DFT results

Formula & Space group & Case & Functional & Atomic volume [Å³/atom] \\
\hline
CdZn3SeTe3 & P3m1 & under an applied pressure of 4.5 GPa & MACE-MPA-0 (machine-learned potential) & 27.5 \\
Sn2SiC & R3m & - & DFT-LDA & 20.5 \\